Crystal & Symmetry & Case & Method & Least direct gap by G0W0 from r2SCAN [eV] & Excess of the least direct gap over the band gap by G0W0 from r2SCAN [eV] \\
\hline
rhombohedral ordered Ga0.5Al0.5Sb & R3m & start: r²SCAN & G₀W₀@r2SCAN & 1.09 & 0.00 \\